Calculated properties

formula & system & functional & remark & result \\
\hline
reduced-density amorphous InGaZnO4 (ρ = 5.53 g cm⁻³) & O atom (of those within 4 Å) whose 1s level changes most at an O vacancy (charge 0) & LAK with a full core hole on r²SCAN geometries & such values missed their lab check; a learned potential made the glass; some sites may ionize in a larger cell; some sites include a lasting rearrangement of the glass & first-moment (centroid) shift ΔE of the O K-edge absorption versus the same atom in the defect-free host, mean for 32 sites 0.02 eV; change in centroid energy of an atom's O K-edge absorption on introducing the defect, lowest of 32 sites -0.28 eV; change in centroid energy of an atom's O K-edge absorption on introducing the defect, highest of 32 sites 0.36 eV; O K-edge NEXAFS centroid shift scatter (1σ, N = 32 sites) 0.18 eV; site-averaged oxygen K-edge X-ray absorption centroid shift (5 sites bonded to 2 gallium and 1 zinc atoms, each referenced to the same atom without the defect) 0.08 eV; site-averaged oxygen K-edge X-ray absorption centroid shift (5 sites bonded to 2 indium and 1 gallium atoms, each referenced to the same atom without the defect) 0.02 eV \\
amorphous ternary oxide containing indium and zinc in a mole ratio of 5 to 1 & O atom (of those within 4 Å) whose 1s level changes most at an O vacancy (charge 0) & r²SCAN with a full core hole & such values missed their lab check; a learned potential made the glass; most sites may ionize in a larger cell; some sites aren't minima in HSE06; some sites include a lasting rearrangement of the glass & site-averaged oxygen K-edge X-ray absorption centroid shift (8 sites bonded to 3 indium and 1 zinc atoms, each referenced to the same atom without the defect) -0.02 eV; averaged shift in the mean absorption energy of the O K edge relative to the same atom without the defect, 4 sites bonded to 4 In -0.29 eV \\
amorphous In-Ga-Zn oxide (In:Ga:Zn = 1:4:1) & O atom (of those within 4 Å) whose 1s level changes most at an O vacancy (charge +2) & r²SCAN with a full core hole & such values missed their lab check; a learned potential made the glass; most sites include a lasting rearrangement of the glass & first-moment (centroid) shift ΔE of the O K-edge absorption versus the same atom in the defect-free host, mean for 34 sites -0.09 eV; change in centroid energy of an atom's O K-edge absorption on introducing the defect, lowest of 34 sites -0.67 eV; change in centroid energy of an atom's O K-edge absorption on introducing the defect, highest of 34 sites 0.98 eV; O K-edge NEXAFS centroid shift scatter (1σ, N = 34 sites) 0.29 eV; site-averaged oxygen K-edge X-ray absorption centroid shift (4 sites bonded to 2 gallium and 1 zinc atoms, each referenced to the same atom without the defect) -0.13 eV; averaged shift in the mean absorption energy of the O K edge relative to the same atom without the defect, 11 sites bonded to 3 Ga -0.13 eV \\